We ran optB88-vdW on a (11-20) slab of BaGeAs (space group P-6m2) (film 4.6 angstroms in thickness) and found that its electron work function is 3.2 eV.